First-principles data

Crystal  Case  Theory  Remark  in-plane infrared intensity Ix + Iy per cell [km/mol]
α-cristobalite SiO2(101) with 4.9 single silanols per nm²  band of the bend of OH bonded to Al and Hf (one mode per cell) at the reacting site after the step Hf-O-H* + AlMe3 → Hf-O-AlMe2* + CH4 (earlier: HfCl4 binds at O-H and loses Cl as HCl, then H2O replaces the grafted group's Cl with OH, releasing HCl (three times)), 1.6 nm² cell  PBEsol  not checked against measurements; the product may have lower forms; rough, from few k-points  230